DFT results

We ran rev-vdW-DF2 on cyclo[C(CHCH2)CHCHCHCH] adsorbed on Al/Ir-terminated IrAl(110) and found that its minimum adsorbate–surface C–Ir distance is 2.21 Å, its minimum adsorbate–surface C–Al distance is 2.34 Å and its longest carbon-carbon bond length in the adsorbate is 1.51 Å.